Calculated properties

* cleavage of the Si–N bond of the silicon nitride cluster model SiF3-NHSiH3 by HF in aqueous solution, 1 M etchant, 6 more waters treated explicitly, associative channel: ωB97M-V/SMD//B3LYP-D4 (remark: this method missed its lab check; the change with temperature is unreliable; ωB97M-V's Si-N barriers are far below those from measured etch rates) free energy of activation ΔG_act (80 °C, max. rise from reactants or any prior minimum) 46.4 kJ/mol, log10 of the pseudo-first-order Eyring rate constant per bond in s⁻¹ at 80 °C and 1 mol/L etchant 6.0
* Sn-O bond breaking by F⁻(aq) in SnO2 modeled as a Sn(OH)3-OSn(OH)3 cluster, extra explicit waters: 3, etchant: 1 M, path: new group binds to the metal first: ωB97M-V/SMD//B3LYP-D4 (remark: this method missed its lab check; the change with temperature is unreliable; the metal has fewer neighbors than in many solids, so may react far more easily than its film; the metal may hold too few waters; ωB97M-V's barriers on metals are below measured ones; forms with a further bridge, which can be much lower, were left out) free energy of activation ΔG_act (80 °C, max. rise from reactants or any prior minimum) 48.7 kJ/mol, log10 of the pseudo-first-order Eyring rate constant per bond in s⁻¹ at 80 °C and 1 mol/L etchant 5.7
* aqueous-phase reaction of OH⁻ with Ge(GeH3)(OH)F-GeH3 (Ge cluster model) that breaks the Ge-Ge bond, 1 M etchant, 3 more waters treated explicitly, associative channel: ωB97M-V/SMD//B3LYP-D4 (remark: this method missed its lab check; the change with temperature is unreliable; ωB97M-V's barriers for Ge and SiGe are far above those from measured etch rates) free energy of activation ΔG_act (80 °C, max. rise from reactants or any prior minimum) 80.3 kJ/mol, log10 of the pseudo-first-order Eyring rate constant per bond in s⁻¹ at 80 °C and 1 mol/L etchant 1.0
* the aqueous cleavage of the Si-C bond of Si(OH)3-CH3 (a cluster model of a low-k organosilicate) by acid hydrolysis with H3O⁺, 6 further explicit waters, etchant at 1 mol/L, dissociative path: ωB97M-V/SMD//B3LYP-D4 (remark: this method missed its lab check; the change with temperature is unreliable; probably too high, as the hydronium must stay beside the bond) free energy of activation ΔG_act (80 °C, max. rise from reactants or any prior minimum) 183.2 kJ/mol, log10 of the pseudo-first-order Eyring rate constant per bond in s⁻¹ at 80 °C and 1 mol/L etchant -14.2, free energy of activation ΔG_act (160 °C, max. rise from reactants or any prior minimum) 198.7 kJ/mol, log10 of the pseudo-first-order Eyring rate constant per bond in s⁻¹ at 160 °C and 1 mol/L etchant -11.0
* the aqueous oxidation of the Si-Si bond of Si(OH)-Si at a corner of a ten-atom cage cut from silicon and capped with H, as on a (111) face (a cluster model of silicon) by H2O2 with F⁻, 3 further explicit waters, etchant at 1 mol/L, its parts already together, multistep oxidation: ωB97M-V/SMD//B3LYP-D4 (remark: this method missed its lab check; the change with temperature is unreliable) free energy of activation ΔG_act (80 °C, max. rise from reactants or any prior minimum) 84.3 kJ/mol, log10 k (Eyring, per bond, k in s⁻¹, 80 °C, 1 M preassociated etchant) 0.4
* acid hydrolysis of the W–O bond in the WO3 cluster model WO2(OH)-OWO2OH by aqueous H3O⁺, hydrolytic pathway, 1 M etchant, 2 added explicit waters: ωB97M-V/SMD//B3LYP-D4 (remark: this method missed its lab check; the change with temperature is unreliable; rough, as its top isn't a saddle; the metal has fewer neighbors than in many solids, so may react far more easily than its film; the metal may hold too few waters; ωB97M-V's barriers on metals are below measured ones; forms with a further bridge, which can be much lower, were left out) free energy of activation ΔG_act (80 °C, max. rise from reactants or any prior minimum) 26.4 kJ/mol, log10 of the pseudo-first-order Eyring rate constant per bond in s⁻¹ at 80 °C and 1 mol/L etchant 9.0, free energy of activation ΔG_act (160 °C, max. rise from reactants or any prior minimum) 40.4 kJ/mol, log10 of the pseudo-first-order Eyring rate constant per bond in s⁻¹ at 160 °C and 1 mol/L etchant 8.1
* aqueous oxidation of the Ge-Ge bond of Ge(OGeH3)2(GeH3)-GeH3 (a cluster model of germanium under its native oxide) by H2O2, reactants plus 3 explicit H2O, etchant conc. 1 M, multistep oxidative route: ωB97M-V/SMD//B3LYP-D4 (remark: this method missed its lab check; the change with temperature is unreliable; ωB97M-V's barriers for Ge and SiGe are far above those from measured etch rates) free energy of activation ΔG_act (80 °C, max. rise from reactants or any prior minimum) 142.9 kJ/mol, log10 of the pseudo-first-order Eyring rate constant per bond in s⁻¹ at 80 °C and 1 mol/L etchant -8.3
* the aqueous cleavage of the Hf-N bond of HfF3-NH2 (a cluster model of the oxidised surface of a nitride of Hf) by acid hydrolysis with H3O⁺, 3 further explicit waters, etchant at 1 mol/L, hydrolysis: ωB97M-V/SMD//B3LYP-D4 (remark: this method missed its lab check; the change with temperature is unreliable; the metal has fewer neighbors than in many solids, so may react far more easily than its film; the metal may hold too few waters; ωB97M-V's barriers on metals are below measured ones) free energy of activation ΔG_act (80 °C, max. rise from reactants or any prior minimum) 43.2 kJ/mol, log10 of the pseudo-first-order Eyring rate constant per bond in s⁻¹ at 80 °C and 1 mol/L etchant 6.5, free energy of activation ΔG_act (160 °C, max. rise from reactants or any prior minimum) 43.1 kJ/mol, log10 of the pseudo-first-order Eyring rate constant per bond in s⁻¹ at 160 °C and 1 mol/L etchant 7.8
* HF-mediated Ge–O bond scission in the GeO model cluster Ge(OH)-OGeOH in water, 1 M etchant, 3 more waters treated explicitly, associative channel: ωB97M-V/SMD//B3LYP-D4 (remark: this method missed its lab check; the change with temperature is unreliable; rough, as its top isn't a saddle) free energy of activation ΔG_act (80 °C, max. rise from reactants or any prior minimum) 37.2 kJ/mol, log10 of the pseudo-first-order Eyring rate constant per bond in s⁻¹ at 80 °C and 1 mol/L etchant 7.4
* aqueous-phase rupture of the Hf–O linkage in Hf(OH)3-OHf(OH)3, a cluster mimicking HfO2, by HF2⁻ in the presence of NH4⁺, 3 more waters included explicitly, 1 mol dm⁻³ etchant with its components already associated, metal first takes up the new ligand: ωB97M-V/SMD//B3LYP-D4 (remark: this method missed its lab check; the change with temperature is unreliable; the metal has fewer neighbors than in many solids, so may react far more easily than its film; the metal may hold too few waters; ωB97M-V's barriers on metals are below measured ones; forms with a further bridge, which can be much lower, were left out) free energy of activation ΔG_act (80 °C, max. rise from reactants or any prior minimum) 54.7 kJ/mol, log10 k (Eyring, per bond, k in s⁻¹, 80 °C, 1 M preassociated etchant) 4.8
* the aqueous oxidation of the Si-Ge bond of Si(GeH3)2(OH)-GeH3 (a cluster model of SiGe) by H2O2 with HCl, 3 further explicit waters, etchant at 1 mol/L, its parts already together, multistep oxidation: ωB97M-V/SMD//B3LYP-D4 (remark: this method missed its lab check; the change with temperature is unreliable; a structure keeps a stray imaginary mode; ωB97M-V's barriers for Ge and SiGe are far above those from measured etch rates) free energy of activation ΔG_act (80 °C, max. rise from reactants or any prior minimum) 112.4 kJ/mol, log10 k (Eyring, per bond, k in s⁻¹, 80 °C, 1 M preassociated etchant) -3.8
* aqueous-phase Si–C bond cleavage by H2O in a Si(CH3)(OH)2-CH3 cluster model of low-k organosilicate glass, 3 extra explicit water molecules, water only, dissociative route: ωB97M-V/SMD//B3LYP-D4 (remark: this method missed its lab check; the change with temperature is unreliable) free energy of activation ΔG_act (80 °C, max. rise from reactants or any prior minimum) 212.6 kJ/mol, log10 of the reaction rate per bond in 1/s from the Eyring equation for pure water at 80 °C -18.6, free energy of activation ΔG_act (160 °C, max. rise from reactants or any prior minimum) 226.8 kJ/mol, log10 of the reaction rate per bond in 1/s from the Eyring equation for pure water at 160 °C -14.4
* oxidative attack of aqueous H2O2, accompanied by the F⁻ ion, on the Si–Ge bond of the SiGe model cluster SiH2(OH)-GeH3, stepwise oxidation mechanism, with 3 additional explicit waters, etchant as a preformed complex at 1 M: ωB97M-V/SMD//B3LYP-D4 (remark: this method missed its lab check; the change with temperature is unreliable; ωB97M-V's barriers for Ge and SiGe are far above those from measured etch rates) free energy of activation ΔG_act (80 °C, max. rise from reactants or any prior minimum) 77.5 kJ/mol, log10 k (Eyring, per bond, k in s⁻¹, 80 °C, 1 M preassociated etchant) 1.4
* the aqueous cleavage of the Hf-O bond of Hf(OH)3-OY(OH)2(H2O) (a cluster model of doped or mixed HfO2) by H2O2 (keeping its O-O bond), 3 further explicit waters, etchant at 1 mol/L, a path on which the metal first binds the new group: ωB97M-V/SMD//B3LYP-D4 (remark: this method missed its lab check; the change with temperature is unreliable; the metal has fewer neighbors than in many solids, so may react far more easily than its film; the metal may hold too few waters; ωB97M-V's barriers on metals are below measured ones; forms with a further bridge, which can be much lower, were left out) free energy of activation ΔG_act (80 °C, max. rise from reactants or any prior minimum) 61.8 kJ/mol, log10 of the pseudo-first-order Eyring rate constant per bond in s⁻¹ at 80 °C and 1 mol/L etchant 3.7
* the aqueous cleavage of the Si-O bond of Si(CH3)(OH)2-OSiH3 (a cluster model of a low-k organosilicate) by OH⁻, 4 further explicit waters, etchant at 1 mol/L, associative path: ωB97M-V/SMD//B3LYP-D4 (remark: this method missed its lab check; the change with temperature is unreliable) free energy of activation ΔG_act (80 °C, max. rise from reactants or any prior minimum) 64.4 kJ/mol, log10 of the pseudo-first-order Eyring rate constant per bond in s⁻¹ at 80 °C and 1 mol/L etchant 3.3
* HF-mediated Si–Ge bond scission in the SiGe model cluster Si(OH)F2-GeH3 in water, 1 M etchant, 3 more waters treated explicitly, associative channel: ωB97M-V/SMD//B3LYP-D4 (remark: this method missed its lab check; the change with temperature is unreliable; ωB97M-V's barriers for Ge and SiGe are far above those from measured etch rates) free energy of activation ΔG_act (80 °C, max. rise from reactants or any prior minimum) 81.7 kJ/mol, log10 of the pseudo-first-order Eyring rate constant per bond in s⁻¹ at 80 °C and 1 mol/L etchant 0.8
* reaction in which HF, acting with the H3O⁺ cation, splits the Zr–O bond of Zr(OH)3–OSi(OH)3 (a cluster model of zirconium silicate) in water, 3 more waters included explicitly, 1 mol dm⁻³ etchant with its components already associated, metal first takes up the new ligand: ωB97M-V/SMD//B3LYP-D4 (remark: this method missed its lab check; the change with temperature is unreliable; the metal has fewer neighbors than in many solids, so may react far more easily than its film; the metal may hold too few waters; ωB97M-V's barriers on metals are below measured ones; forms with a further bridge, which can be much lower, were left out) free energy of activation ΔG_act (80 °C, max. rise from reactants or any prior minimum) 57.6 kJ/mol, log10 k (Eyring, per bond, k in s⁻¹, 80 °C, 1 M preassociated etchant) 4.4
* aqueous-phase oxidation of In(OH)2(H2O)-AsH2 (a model cluster for InAs) with H2O2 at the In-As bond, +1 explicit H2O, [etchant] = 1 M, multi-step oxidation mechanism: ωB97M-V/SMD//B3LYP-D4 (remark: this method missed its lab check; the change with temperature is unreliable; probably too high, as this functional overestimates saddles with a long O-O bond; the metal has fewer neighbors than in many solids, so may react far more easily than its film; the metal may hold too few waters; ωB97M-V's barriers on metals are below measured ones) free energy of activation ΔG_act (80 °C, max. rise from reactants or any prior minimum) 126.0 kJ/mol, log10 of the pseudo-first-order Eyring rate constant per bond in s⁻¹ at 80 °C and 1 mol/L etchant -5.8
* Si(OH)3-OH + OH⁻ in water (Si-O bond cleavage), 1 M etchant, 2 more waters treated explicitly, associative channel: ωB97M-V/SMD//B3LYP-D4 (remark: this method missed its lab check; the change with temperature is unreliable) free energy of activation ΔG_act (80 °C, max. rise from reactants or any prior minimum) 46.5 kJ/mol, log10 of the pseudo-first-order Eyring rate constant per bond in s⁻¹ at 80 °C and 1 mol/L etchant 6.0
* H3PO4-mediated Ga–Sb bond scission in the GaSb model cluster GaCl2(H2O)-SbH2 in water, extra explicit waters: 3, etchant: 1 M, path: new group binds to the metal first: ωB97M-V/SMD//B3LYP-D4 (remark: this method missed its lab check; the change with temperature is unreliable; the metal has fewer neighbors than in many solids, so may react far more easily than its film; the metal may hold too few waters; ωB97M-V's barriers on metals are below measured ones) free energy of activation ΔG_act (80 °C, max. rise from reactants or any prior minimum) 85.0 kJ/mol, log10 of the pseudo-first-order Eyring rate constant per bond in s⁻¹ at 80 °C and 1 mol/L etchant 0.3, free energy of activation ΔG_act (160 °C, max. rise from reactants or any prior minimum) 100.9 kJ/mol, log10 of the pseudo-first-order Eyring rate constant per bond in s⁻¹ at 160 °C and 1 mol/L etchant 0.8
* Si–H oxidation in Si(SiH3)3–H (Si cluster model) by H2O2(aq), reactants plus 4 explicit H2O, etchant conc. 1 M, multistep oxidative route: ωB97M-V/SMD//B3LYP-D4 (remark: this method missed its lab check; the change with temperature is unreliable) free energy of activation ΔG_act (80 °C, max. rise from reactants or any prior minimum) 155.7 kJ/mol, log10 of the pseudo-first-order Eyring rate constant per bond in s⁻¹ at 80 °C and 1 mol/L etchant -10.2
* Si(OH)3-Si(SiH3)(GeH3)2 + HF reaction in water (Si-Si cleavage, SiGe cluster model), 1 M etchant, 3 more waters treated explicitly, associative channel: ωB97M-V/SMD//B3LYP-D4 (remark: this method missed its lab check; the change with temperature is unreliable) free energy of activation ΔG_act (80 °C, max. rise from reactants or any prior minimum) 65.2 kJ/mol, log10 of the pseudo-first-order Eyring rate constant per bond in s⁻¹ at 80 °C and 1 mol/L etchant 3.2
* HF-mediated Ga–N bond scission in the GaN model cluster Ga(NH2)2(NH3)-NHGa(NH2)2(NH3) in water, extra explicit waters: 3, etchant: 1 M, path: new group binds to the metal first: ωB97M-V/SMD//B3LYP-D4 (remark: this method missed its lab check; the change with temperature is unreliable; the metal has fewer neighbors than in many solids, so may react far more easily than its film; the metal may hold too few waters; ωB97M-V's barriers on metals are below measured ones; forms with a further bridge, which can be much lower, were left out) free energy of activation ΔG_act (80 °C, max. rise from reactants or any prior minimum) 58.4 kJ/mol, log10 of the pseudo-first-order Eyring rate constant per bond in s⁻¹ at 80 °C and 1 mol/L etchant 4.2
* Sn–N bond cleavage in SnF3-NHSn(OH)3 (a cluster model of an oxidized tin nitride surface) by HCl in aqueous solution, 3 more waters included explicitly, 1 mol dm⁻³ etchant with its components already associated, metal first takes up the new ligand: ωB97M-V/SMD//B3LYP-D4 (remark: this method missed its lab check; the change with temperature is unreliable; rough, as its top isn't a saddle; the metal has fewer neighbors than in many solids, so may react far more easily than its film; the metal may hold too few waters; ωB97M-V's barriers on metals are below measured ones; forms with a further bridge, which can be much lower, were left out) free energy of activation ΔG_act (80 °C, max. rise from reactants or any prior minimum) 96.9 kJ/mol, log10 k (Eyring, per bond, k in s⁻¹, 80 °C, 1 M preassociated etchant) -1.5